First-principles data

When cubic Ru (ruthenium metal) (Fm3̄m, no. 225) (uniaxial deformation normal to the (110) planes, Poisson effect suppressed) is calculated with DFT-PBEsol, the true tensile stress at 1.2% strain is 7.37 GPa and the true tensile stress at 3% strain is 17.0 GPa.